HfSeTe [P-3m1]
functional: r2SCAN+rVV10
DOS within ~0.2 eV of EF: 0.205 states/eV per atom

NbCuNi6 [Cmmm], -3% biaxial strain in the (001) plane
functional: LDA
DOS within ~0.2 eV of EF: 0.947 states/eV per atom